DFT (r2SCAN) predicts that B2 AuZn (remark: doubtful) has a mean Fermi velocity of 15.89 10⁵ m/s. DFT (LDA) gives hexagonal hafnium nitride (HfN) (P6₃/mmc) (remark: doubtful) a mean Fermi velocity of 5.039 10⁵ m/s. DFT (LDA) predicts that orthorhombic CdSnSSe (Pmm2) (remark: doubtful) has a mean Fermi velocity of 6.239 10⁵ m/s. RPBE gives hexagonal niobium phosphide (NbP) (P6₃/mmc) (initial structure: NiAs type) (remark: doubtful) a mean Fermi velocity of 2.907 10⁵ m/s. rev-vdW-DF2 gives B2 IrAl (Pm-3m) a mean Fermi velocity of 4.461 10⁵ m/s, a shear modulus (Hill average) of 92.48 GPa, a Young's modulus (Hill average) of 244.6 GPa, an elastic constant C11 of 303.9 GPa, an elastic constant C12 of 192.8 GPa and an elastic constant C44 of 130.1 GPa. RPBE predicts that trigonal GePbCSn (P3m1) (biaxially strained by +3% in the (0001) plane) (remark: doubtful) has a mean Fermi velocity of 3.065 10⁵ m/s. DFT (r2SCAN) gives cubic Hg₃Bi (Fm3̄m) a mean Fermi velocity of 8.842 10⁵ m/s. rev-vdW-DF2 predicts that tetragonal Al₂Cd (I4/mmm) has a mean Fermi velocity of 13.70 10⁵ m/s. DFT (PBE) gives rhombohedral AgCuAl (R3m) a mean Fermi velocity of 9.625 10⁵ m/s. LAK predicts that AuAg3 (Pm-3m) (on the lattice of AuZn3) (remark: doubtful) has a mean Fermi velocity of 12.07 10⁵ m/s. WC gives B2 PdCu a mean Fermi velocity of 4.020 10⁵ m/s, a shear modulus (Hill average) of 46.32 GPa, a Young's modulus (Hill average) of 127.5 GPa, an elastic constant C11 of 189.8 GPa, an elastic constant C12 of 162.3 GPa and a Poisson's ratio (Hill average) of 0.376. DFT (PBEsol) gives tetragonal WNi (P4/mmm) (biaxially strained by -3.6% in the (001) plane) a mean Fermi velocity of 4.048 10⁵ m/s, an energy relative to the unstrained cell of 41.94 meV/atom and a mean in-plane stress, positive in tension of -14.93 GPa. DFT (r2SCAN) gives MoAl (Cmmm) (+4.5% uniaxial strain along [100]) (remark: doubtful) a mean Fermi velocity of 6.304 10⁵ m/s and an energy relative to the unstrained cell of 16.23 meV/atom. DFT (PBE) predicts that hexagonal NiBNP (P6̄m2) (remark: doubtful) has a mean Fermi velocity of 2.818 10⁵ m/s. PW91 gives tetragonal lithium monoarsenide (LiAs) (P4/mmm) (remark: doubtful) a mean Fermi velocity of 12.70 10⁵ m/s. WC predicts that tetragonal ScBN₂ (P4/mmm) has a mean Fermi velocity of 4.552 10⁵ m/s. DFT (r2SCAN) predicts that EuGe2-type calcium disilicide (remark: doubtful) has a mean Fermi velocity of 6.493 10⁵ m/s. DFT (LDA) predicts that 1T-palladium diselenide (at 3 GPa) (remark: doubtful) has a mean Fermi velocity of 5.547 10⁵ m/s. DFT (PBE) gives hexagonal ordered Hf₀.₅Ti₀.₅N (P6̄m2) (in the HfZrN₂ lattice) (remark: doubtful) a mean Fermi velocity of 3.503 10⁵ m/s. DFT (PBEsol) gives Cu2CoAg (Pmmm) (remark: doubtful) a mean Fermi velocity of 2.502 10⁵ m/s. WC gives cubic BiSi₃ (Im3̄m) (biaxially strained by +2% in the (001) plane) (remark: doubtful) a mean Fermi velocity of 8.826 10⁵ m/s. optB86b-vdW gives HfTiC2 (Cmmm) (remark: doubtful) a mean Fermi velocity of 5.770 10⁵ m/s. DFT (LDA) gives cubic BaGd (Pm3̄m) a mean Fermi velocity of 1.374 10⁵ m/s and a largest spin moment on one atom of 6.831 μB. DFT (PBE) predicts that α′-Ag3In (Pm-3m) (+2% uniaxial strain along [001]) has a mean Fermi velocity of 11.73 10⁵ m/s. DFT (PBEsol) predicts that orthorhombic CuCoPtNi (Pmmm) (remark: doubtful) has a mean Fermi velocity of 2.305 10⁵ m/s. DFT (LDA) predicts that orthorhombic Mn₂FeCo (Pmmm) (biaxially strained by +1% in the (001) plane) has a mean Fermi velocity of 2.170 10⁵ m/s, a spin polarisation near the Fermi level of 31.15 %, a largest spin moment on one atom of 2.180 μB, an energy relative to the unstrained cell of 2.852 meV/atom and a mean in-plane stress, positive in tension of 4.427 GPa. DFT (PBEsol) predicts that orthorhombic GaAlNAs (Pmm2) has a mean Fermi velocity of 4.498 10⁵ m/s. DFT (LDA) predicts that trigonal palladium disulfide (PdS₂) (P3̄m1) (at 3 GPa) (remark: doubtful) has a mean Fermi velocity of 4.815 10⁵ m/s. DFT (PBEsol) gives cubic YGa₃ (Pm3̄m) (remark: doubtful) a mean Fermi velocity of 6.490 10⁵ m/s. DFT (r2SCAN) predicts that hexagonal close-packed germanium (remark: doubtful) has a mean Fermi velocity of 14.28 10⁵ m/s. DFT (PBEsol) predicts that hexagonal close-packed iridium (+2% (0001) biaxial strain, out-of-plane dimension fixed) (remark: doubtful) has a mean Fermi velocity of 4.859 10⁵ m/s. WC predicts that orthorhombic Hf₂NiCu (Amm2) (biaxially strained by +1.6% in the (010) plane) has a mean Fermi velocity of 2.172 10⁵ m/s, an energy relative to the unstrained cell of 5.612 meV/atom and a mean in-plane stress, positive in tension of 3.226 GPa.